trigonal CoNiCu (space group P3m1) | GGA-PBE | magnetic moment 0.72 μB per atom
monoclinic Fe3CoNi8 (space group P2/m), under biaxial strain of +3% in the (010) plane, other dimensions fixed | r²SCAN | magnetic moment 1.39 μB per atom
orthorhombic HfTi2VS8 (space group Pmmm), +2% (100) biaxial strain | HSE | magnetic moment 0.08 μB per atom
VHfSe2S2 (space group P3m1) | rev-vdW-DF2 | magnetic moment 0.17 μB per atom
hexagonal CsTiBr3 (space group P63/mmc), +1% axial strain in the [1-100] direction | GGA-PBE | magnetic moment 0.30 μB per atom
tetragonal CeTi2Ga2Sb (space group P4mm) | GGA-PBE | magnetic moment 0.14 μB per atom
FePtNi6 (space group Pmm2), +2% biaxial strain in the (010) plane | revPBE | magnetic moment 0.87 μB per atom
tetragonal Sr2TiMoO6 (space group I4/m) | PBEsol+U | magnetic moment 0.20 μB per atom
rhombohedral ScBi2FeO6 (space group R3), +0.75% axial strain in the [0001] direction | HSEsol (remark: not the ground state) | magnetic moment 0.50 μB per atom
tetragonal Ni3Al2 (space group P4/mmm), under biaxial strain of +2.25% in the (001) plane, other dimensions fixed | GGA-PBEsol | magnetic moment 0.02 μB per atom
L12 PdFe3 | LDA (VWN) | magnetic moment 2.10 μB per atom
trigonal Cr3NiAs4 (space group P-3m1) | DFT-LDA | magnetic moment 1.03 μB per atom